{"compound": "reaction Ir(Me-amd)(CO)2* + O* → Ir(CO)2* + CH3NC(CH3)(O)NCH3* on Ir(111) precovered with 7.4 O per nm²", "system": "1.61 nm² cell, Me-amd: N,N'-dimethylacetamidinate", "method": "RPBE//rev-vdW-DF2", "remark": "the barrier may be too high, as the path starts above the reactants' lowest state; a lower path may have been missed; only an estimate, as no saddle converged", "activation barrier with respect to the separately adsorbed reactants [eV]": 1.84}
{"compound": "Al(CH₃CH(CH₂)CH₃)3* + RuCl₄* → Al(CH₃CH(CH₂)CH₃)3Cl* + RuCl₃* on the Al/Ru-terminated RuAl(110) surface", "method": "optB88-vdW//rev-vdW-DF2", "remark": "the same calculation in rev-vdW-DF2 missed its lab check; only an estimate, as no saddle converged; further bonds break past the saddle", "activation barrier with respect to the separately adsorbed reactants [eV]": 1.56}
{"compound": "the reaction MoBr4* + SiI3* → MoBr3* + SiBrI3* on Mo/Si-terminated tetragonal MoSi2(110)", "method": "RPBE//rev-vdW-DF2", "activation barrier with respect to the separately adsorbed reactants [eV]": 1.27}
{"compound": "the reaction Pt(MeCp)* + O* → Pt* + cyclo[C(CH3)(O)CHCHCHCH]* on Pt(111)", "method": "r2SCAN+rVV10//rev-vdW-DF2", "remark": "the same calculation in rev-vdW-DF2 missed its lab check; the saddle is only one stage's, and another may be higher; the barrier may be too low, as DFT didn't follow the whole path; DFT didn't follow the whole path", "activation barrier with respect to the separately adsorbed reactants [eV]": 1.43}
{"compound": "reaction ZrCp2Cl2* + AlH3* → ZrCp2Cl* + AlH3Cl* on Al-terminated D023-ZrAl3(110)", "method": "r2SCAN+rVV10//rev-vdW-DF2", "remark": "the same calculation in rev-vdW-DF2 missed its lab check", "activation barrier with respect to the separately adsorbed reactants [eV]": 0.60}
{"compound": "the reaction Rh(EtCp)(chd)* + O* → Rh(cyclo[CH2CHCHCHCHCH])(EtCp)* + OH* on Rh(111) precovered with 7.6 O per nm²", "system": "1.57 nm² cell, chd: 1,3-cyclohexadiene", "method": "RPBE//rev-vdW-DF2", "remark": "the layer rearranges into a lower form than its reference; includes a transfer of charge that depends on the cell, and is probably overstated; the layer has a lower arrangement that the search missed; the search may have missed a lower arrangement of the layer", "activation barrier with respect to the separately adsorbed reactants [eV]": 0.78}
{"compound": "H₂* + Cl* → HCl* + H* on Al/Rh-terminated RhAl(110) with a Cl precoverage of 6.9 per nm²", "system": "1.01 nm² cell", "method": "r2SCAN+rVV10//rev-vdW-DF2", "remark": "the same calculation in rev-vdW-DF2 missed its lab check on clean surfaces' barriers", "activation barrier with respect to the separately adsorbed reactants [eV]": 1.01, "coverage-induced shift of the transition-state energy from its clean-surface value, both relative to the gas phase [eV]": 0.42}
{"compound": "reaction Ni(Cp)* + H* → Ni* + CpH* on Ni(111)", "method": "rev-vdW-DF2", "remark": "this method missed its lab check; the saddle is only one stage's, and another may be higher; DFT didn't follow the whole path", "activation barrier with respect to the separately adsorbed reactants [eV]": 1.16}
{"compound": "conversion of adsorbed Hf(NH₂)Cl and adsorbed hydrogen into adsorbed Hf(NH₂) and adsorbed HCl on Hf/N-terminated HfN(100)", "method": "r2SCAN+rVV10//rev-vdW-DF2", "remark": "the same calculation in rev-vdW-DF2 missed its lab check; the saddle is only one stage's, and another may be higher; freeing the products takes more than this barrier; DFT didn't follow the whole path; a reactant or product has no intact minimum", "activation barrier with respect to the separately adsorbed reactants [eV]": 4.07}
{"compound": "the reaction MoO2I2* + H* → MoO2I* + HI* on Mo(321) precovered with 10.8 H per nm²", "system": "1.11 nm² cell", "method": "RPBE//rev-vdW-DF2", "remark": "the layer rearranges into a higher form than its reference, and a lower one may exist; it may split as it lands; the path's real top is probably higher; only an estimate, as no saddle converged", "activation barrier with respect to the separately adsorbed reactants [eV]": 2.03}
{"compound": "the reaction Si3H8* + Cl* → SiH3SiH2SiH2* + HCl* on Co/Si-terminated CoSi(100) precovered with 8.5 Cl per nm²", "system": "1.17 nm² cell", "method": "rev-vdW-DF2", "remark": "this method missed its lab check on clean surfaces' barriers; the surface itself rearranges; it may split as it lands; the layer rearranges into a higher form than its reference, and a lower one may exist; the barrier may be too high, as the path starts above the reactants' lowest state", "activation barrier with respect to the separately adsorbed reactants [eV]": 1.96}
{"compound": "reaction Ti(CH3)* + H* → Ti* + CH4* on Si/Ti-terminated C54-TiSi2(131) (axes a < b < c)", "method": "optB88-vdW//rev-vdW-DF2", "remark": "the same calculation in rev-vdW-DF2 missed its lab check; the saddle is only one stage's, and another may be higher; DFT didn't follow the whole path", "activation barrier with respect to the separately adsorbed reactants [eV]": 0.94}
{"compound": "reaction between surface-bound TiF₄ and Si that leaves TiF₃ and SiF adsorbed on a Ti₅Si₃(0001) surface terminated by both silicon and titanium", "method": "optB88-vdW//rev-vdW-DF2", "remark": "the same calculation in rev-vdW-DF2 missed its lab check; the program warned about an electronic state; a lower path, on which other bonds change too, may exist", "activation barrier with respect to the separately adsorbed reactants [eV]": 1.43}
{"compound": "the reaction Ti(CH3)2Cp2* + H* → Ti(CH3)Cp2* + CH4* on Si-terminated TiSi(210) (axes b < c < a)", "method": "r2SCAN+rVV10//rev-vdW-DF2", "remark": "the same calculation in rev-vdW-DF2 missed its lab check", "activation barrier with respect to the separately adsorbed reactants [eV]": 1.03}
{"compound": "adsorbed NH₃ + adsorbed Br → adsorbed NH₂ + adsorbed HBr on Si-terminated Mo₅Si₃(110)", "method": "r2SCAN+rVV10//rev-vdW-DF2", "remark": "the same calculation in rev-vdW-DF2 missed its lab check", "activation barrier with respect to the separately adsorbed reactants [eV]": 1.73}
{"compound": "the reaction Ru(acac)3* + O* → Ru(CH3C(O)CHC(CH2)O)(acac)2* + OH* on Ru(0001) precovered with 5.0 O per nm²", "system": "1.59 nm² cell, acac: acetylacetonate", "method": "r2SCAN+rVV10//rev-vdW-DF2", "remark": "the same calculation in rev-vdW-DF2 missed its lab check on clean surfaces' barriers", "activation barrier with respect to the separately adsorbed reactants [eV]": 1.23}
{"compound": "reaction step from WCl₆* and BH₂* to WCl₅* and BH₂Cl* on the W(110) facet", "method": "rev-vdW-DF2", "remark": "this method missed its lab check; only an estimate, as no saddle converged; further bonds break past the saddle", "activation barrier with respect to the separately adsorbed reactants [eV]": 0.04}
{"compound": "reaction RuCl2(CO)3* + H* → RuCl(CO)3* + HCl* on Ru/Si-terminated CsCl-type RuSi(110) precovered with 10.3 H per nm²", "system": "0.97 nm² cell", "method": "rev-vdW-DF2", "remark": "this method missed its lab check on clean surfaces' barriers; an adsorbed state may be short-lived", "activation barrier with respect to the separately adsorbed reactants [eV]": 1.35}
{"compound": "the reaction ZrF4* + SiI3* → ZrF3* + SiFI3* on Si-terminated ZrSi2(021) (axes c < a < b)", "method": "RPBE//rev-vdW-DF2", "remark": "further bonds break past the saddle", "activation barrier with respect to the separately adsorbed reactants [eV]": 0.85}
{"compound": "the reaction Al(N(CH3)2)2* + CuCl* → Al(N(CH3)2)2Cl* + Cu* on Al/Cu-terminated η2-CuAl(001) (axes b < c < a)", "method": "RPBE//rev-vdW-DF2", "activation barrier with respect to the separately adsorbed reactants [eV]": 1.13}
{"compound": "reaction Ni(tmeda)Cl* + Al(C2H5)3Cl* → Ni(tmeda)(C2H5)Cl* + Al(C2H5)2Cl* on Al-terminated Ni2Al3(10-11)", "system": "tmeda: tetramethylethylenediamine", "method": "r2SCAN+rVV10//rev-vdW-DF2", "remark": "the same calculation in rev-vdW-DF2 missed its lab check; the path may rise further; only an estimate, as no saddle converged", "activation barrier with respect to the separately adsorbed reactants [eV]": 1.15}
{"compound": "the reaction Ti(N(CH3)2)2Cl2* + H* → Ti(N(CH3)2)Cl2* + HN(CH3)2* on Al-terminated γ-TiAl(110) precovered with 6.6 H per nm²", "system": "1.37 nm² cell", "method": "r2SCAN+rVV10//rev-vdW-DF2", "remark": "the same calculation in rev-vdW-DF2 missed its lab check on clean surfaces' barriers; the energy of spin polarization is rev-vdW-DF2's; the layer rearranges into a lower form than its reference; the layer has a lower arrangement that the search missed; the barrier may be too low, as DFT didn't follow the whole path; DFT didn't follow the whole path; the slab's lower magnetic state isn't used", "activation barrier with respect to the separately adsorbed reactants [eV]": 1.99}
{"compound": "reaction NiCp(NO)* + H* → Ni(NO)* + CpH* on Ni-terminated δ-Ni2Si(100) (axes b < a < c) precovered with 7.6 H per nm²", "system": "1.05 nm² cell", "method": "rev-vdW-DF2", "remark": "this method missed its lab check on clean surfaces' barriers; the layer rearranges into a higher form than its reference, and a lower one may exist; the surface itself rearranges; the barrier may be too low, as DFT didn't follow the whole path; DFT didn't follow the whole path", "activation barrier with respect to the separately adsorbed reactants [eV]": 0.76}
{"compound": "the reaction NiCp(NO)* + H* → Ni(NO)* + CpH* on Al/Ni-terminated NiAl(110) precovered with 10.7 H per nm²", "system": "0.94 nm² cell", "method": "optB88-vdW//rev-vdW-DF2", "remark": "the same calculation in rev-vdW-DF2 missed its lab check on clean surfaces' barriers; the layer rearranges into a higher form than its reference, and a lower one may exist; the path's real top is probably higher; the barrier may be too low, as DFT didn't follow the whole path; a lower path may have been missed; only an estimate, as no saddle converged", "activation barrier with respect to the separately adsorbed reactants [eV]": 2.01}
{"compound": "the reaction HfBr4* + Si* → HfBr3* + SiBr* on Si-terminated HfSi(210) (axes b < c < a)", "method": "optB88-vdW//rev-vdW-DF2", "remark": "the same calculation in rev-vdW-DF2 missed its lab check", "activation barrier with respect to the separately adsorbed reactants [eV]": 1.33}